Calculated properties

PBEsol+D3 predicts that an isolated sheet of Bi₃SbTe₆ (space group No. 8) (layer count 3) has a hole conductivity effective mass (directional harmonic mean) of 0.887 m₀.
PBE+U predicts that ordered Ba₀.₅Ca₀.₅PbTi₂O₆ (space group No. 38) (remark: doubtful) has a hole conductivity effective mass (directional harmonic mean) of 1.456 m₀.
PBE predicts that CaAlBSnO₆ (space group No. 146) (remark: doubtful) has a hole conductivity effective mass (directional harmonic mean) of 1.702 m₀.
LDA gives an isolated sheet of Sb₆STe₈ (space group No. 12) (layer count 2) a hole conductivity effective mass (directional harmonic mean) of 0.215 m₀.
PBE gives Sn₄Ge₂HfSiO₁₆ (space group No. 69) a hole conductivity effective mass (directional harmonic mean) of 1.941 m₀ and an alloy formation enthalpy from the Pmmm parent compounds Sn₂GeSiO₈ and Sn₂GeHfO₈ of -25.24 meV/atom.
LDA predicts that ScYO3 (space group Cm) (remark: doubtful) has a hole conductivity effective mass (directional harmonic mean) of 1.332 m₀.
PBEsol predicts that LaScTaNbO₈ (space group No. 8) (remark: doubtful) has a hole conductivity effective mass (directional harmonic mean) of 3.917 m₀.
LAK predicts that ordered MgHf₀.₅Ti₀.₅O₃ (space group No. 123) (remark: doubtful) has a hole conductivity effective mass (directional harmonic mean) of 1.545 m₀.
r2SCAN+D4 predicts that Cd2MgHgS2Te2 (space group Cm) has a hole conductivity effective mass (directional harmonic mean) of 0.274 m₀.
WC gives Mg₃ZnCd₂Te₆ (space group No. 8) a hole conductivity effective mass (directional harmonic mean) of 0.255 m₀, a highest zone-center phonon frequency of the computed cell of 262.2 cm-1 and an alloy formation enthalpy from the R3m parent compounds MgCdTe₂ and MgZnTe₂ of -1.780 meV/atom.
LDA predicts that an isolated sheet of ordered Sn₀.₅Ge₀.₅S₀.₅Se₀.₅ (space group No. 6) (layer count 2) (remark: doubtful) has a hole conductivity effective mass (directional harmonic mean) of 0.432 m₀.
PBE gives Mg5Zn3S6SeTe (space group Cm) a hole conductivity effective mass (directional harmonic mean) of 0.501 m₀.